| Compound | Symmetry | Case | Method | Remark | Result | experiment |
|---|---|---|---|---|---|---|
| monoclinic hafnium(IV) oxide | - | - | r2SCAN | - | E<sub>f</sub> -3.8 eV/atom | formation enthalpy -1117.6 kJ/mol, or -3.861 eV/atom (monoclinic, 298 K, combustion calorimetry) |
| (100) CoIr<sub>2</sub> surface | C2/m | t<sub>film</sub> = 14.0 Å | r2SCAN | - | surface energy per unit area 3.0 J m⁻² | - |
| AuMoV<sub>2</sub> | P4/mmm | - | HISS | - | DOS within ~0.4 eV of E<sub>F</sub> 0.802 states/eV per atom | - |
| F<sub>2</sub>ORe | - | Bi-for-Re substitution in a sheet, substituted fraction x = 1/8 | HSE06 | doubtful | electron affinity 6.4 eV | - |
| Ni<sub>6</sub>SnSr<sub>2</sub> | C2/m | - | PET-OMat-S (machine-learned potential) | - | V/N 17 A^3/atom | - |
| Sn2Ge5Se2Te5 | Cm | neutral Sn-on-Ge antisite (site 4 of 5), 42-atom cell, from the pure elements | r2SCAN+SOC | doubtful: it includes the strain energy of another functional's geometry | defect formation energy -0.4 eV | - |
| (10-10) GaSc<sub>3</sub> surface | P6<sub>3</sub>/mmc | t<sub>film</sub> = 10.7 Å | MS0 | doubtful: it includes the strain energy of another functional's geometry | surface energy per unit area 1.4 J m⁻² | - |
| Hf<sub>3</sub>PtS<sub>4</sub>Te<sub>4</sub> | P2/m | neutral S interstitial, 24-atom supercell | HSE06+D3(BJ) | - | DOS within ~0.4 eV of E<sub>F</sub> 0.180 states/eV per atom | - |